Calculated properties

DFT-HSE06 gives P on Al's site in α-Al2O3 (R-3c) (charge +1, spin 1/2, about C3 symmetry, nucleus: Al with 6 O at 1.82 to 2.11 Å, 3.42 Å from the atom with the most spin, mean of 3 alike) (remark: this charge is never the stable one; the isotropic part lacks core polarization) an isotropic ²⁷Al hyperfine coupling a of 5.39 MHz and an axial ²⁷Al hyperfine coupling b (A∥ = a + 2b) of 0.77 MHz.

r2SCAN on HSE06 geometries predicts that a N_Al center in aluminium nitride (charge +3, spin 1/2, about Cs symmetry, nucleus: Al with 4 N at 1.88 to 1.91 Å, 3.37 Å from the atom with the most spin) (remark: the isotropic part lacks core polarization) has an isotropic ²⁷Al hyperfine coupling a of 0.58 MHz and an axial ²⁷Al hyperfine coupling b (A∥ = a + 2b) of 0.62 MHz.